Calculated properties

According to PBEsol, a La2PtPd2(100) slab (#71) (12.4 Å film) has a work function φ of 3.30 eV. At the r2SCAN level, an YNiAl3(010) slab (#62) (4.0 Å film) shows a work function φ of 3.84 eV. According to mBEEF, the (100) surface of Pt7Ga2Sn (I4/mmm) (8.1 Å film) has a work function φ of 5.12 eV. At the r2SCAN level, an ultrathin sheet of NbMo2S2Se4 (#8) (1 layer) shows a work function φ of 5.65 eV. According to PBEsol, the (001) surface of RuZnO4 (P2/c) (10.0 Å film) has a work function φ of 6.04 eV. At the PBEsol level, a TbTaO4(010) slab (#15) (10.9 Å film) (remark: doubtful: the run may have ended in a false, metastable or unconverged electronic or spin state) shows a work function φ of 5.19 eV. At the MGGAC level, a VWRu(100) slab (#129) (6.1 Å film) shows a work function φ of 4.17 eV. According to HSEsol, a Ni2As(111) slab (#225) (15.6 Å film) has a work function φ of 4.86 eV. At the r2SCAN level, a NiAl2(100) slab (#71) (6.2 Å film) (remark: doubtful) shows a work function φ of 4.60 eV. At the HSE06 level, a ScAg8(110) slab (#139) (12.2 Å film) shows a work function φ of 3.97 eV. At the r2SCAN+SOC level, a TaRh3(0001) slab (#166) (17.7 Å film) shows a work function φ of 4.90 eV. According to PBEsol, a Sc5Ag4In(110) slab (#123) (4.8 Å film) has a work function φ of 3.71 eV. According to r2SCAN, a TaRh2Ga(110) slab (#123) (8.1 Å film) has a work function φ of 4.58 eV. According to HSE06, a Sr2IrN2(001) slab (#139) (12.4 Å film) has a work function φ of 1.36 eV. At the r2SCAN level, a Ti2NbPt3(001) slab (#74) (5.9 Å film) shows a work function φ of 4.36 eV. At the PBEsol level, a (100) film of SrPd4Si4 (about 8 Å thick (on the ordered crystal's own axes), with Pt for the outermost Pd) shows a work function φ of 4.45 eV. At the LDA level, a PtNiCu2Al6(010) slab (#8) (8.3 Å film) shows a work function φ of 4.72 eV. According to r2SCAN+D4, a Sb4SeTe5(100) slab (#44) (6.5 Å film) has a work function φ of 4.64 eV. According to optB88-vdW, a Pd4Au3(010) slab (#71) (9.9 Å film) has a work function φ of 5.46 eV. At the PBEsol level, a Ni2AuIn2(100) slab (#127) (13.7 Å film) shows a work function φ of 4.31 eV. At the r2SCAN+SOC level, a Pt8In(100) slab (#139) (12.6 Å film) shows a work function φ of 5.19 eV. At the r2SCAN level, an IrPt8(001) slab (#139) (3.9 Å film) shows a work function φ of 5.79 eV. According to r2SCAN+rVV10, a Ru4CoAl5(110) slab (#123) (8.3 Å film) has a work function φ of 4.86 eV. According to PBEsol, a HfTaGe(001) slab (#129) (22.2 Å film) has a work function φ of 3.07 eV. According to r2SCAN, an AgAl(100) slab (#123) (4.3 Å film) (remark: doubtful) has a work function φ of 4.22 eV. At the HSE06 level, a Hf2CuGa2(100) slab (#127) (12.7 Å film) shows a work function φ of 4.09 eV. At the BEEF-vdW level, a Hf2N(001) slab (#58) (4.8 Å film) shows a work function φ of 3.71 eV. At the r2SCAN level, tin incorporated on the titanium sublattice (SnTi) in a sheet of TiZrTaSe6 (1 in 4) shows a work function φ of 5.13 eV. According to GAM, a Rh3Pd(110) slab (#123) (5.7 Å film) has a work function φ of 4.77 eV. At the MS1 level, a film with its surfaces parallel to the (100) planes of Ir8Rh (about 8 Å thick ({110} on the underlying cubic axes)) shows a work function φ of 4.95 eV. According to r2SCAN, a MgHf4In5(101) slab (#123) (6.1 Å film) has a work function φ of 3.71 eV. At the N12 level, a film with its surfaces parallel to the (11-20) planes of Hf4InC2Sb (about 8 Å thick (on the ordered crystal's own axes)) shows a work function φ of 3.36 eV.